Simulation summary

Task: estimate the r²SCAN+rVV10 result for a (001)-oriented surface of Bi2Ca (Cmcm) (9.1 Å film) (remark: doubtful: it includes the strain energy of another functional's geometry).
Answer: surface energy per unit area 0.62 J/m²

Task: estimate the PBE result for a C_{N} center (site 1 of 6) in AlIn2N3 (P3m1) (1 in 18).
Answer: lattice parameter along the a axis 3.437 angstrom, c-axis length 16.78 angstrom, mean dopant–neighbour distance over the 4 closest atoms 2.138 angstrom and ΔV/V (per-atom volumes) 0.749 %

Task: estimate the r2SCAN result for InGaB6N4P4 (Cm).
Answer: heat of formation -0.12 eV/atom

Q: What does HSE06@PBE give for a sheet of Bi2Sb2SeTe5 (Pm) (1 layer) (remark: doubtful)?
A: The ionisation energy is 5.32 eV.